Formula	Symmetry	Case	Functional	Remark	Result
zinc-blende GaAs	F-43m	P on Ga's site, in its lowest form at each charge	HSE06	-	defect relaxation volume in charge state +1 at EF = E_VBM 2.6 Å^3; relaxation volume in charge state +1 with the Fermi level at the conduction band minimum 21.4 Å^3; slope of defect formation energy vs. (001) biaxial tensile strain, charge state +1, Fermi level at VBM -14 meV/%; dE_f/dε (uniaxial stress ∥ [110], tensile ε > 0, q = +1, EF = E_VBM) -7 meV/%
clean monoclinic HfO2(-111) surface	-	band of the C-H stretch of CH3 bonded to N (the 3rd highest in wavenumber of 3 such; one mode per cell) at the reacting site after the step SiMe3(NMe2) → SiMe3* + NMe2*, slab model with a cell area of 1.3 nm²	r2SCAN+rVV10	the product may have lower forms	bond length averaged over the stretching bonds 1.119 Å; Cartesian interatomic force constant along the bond 23.7 eV/Å²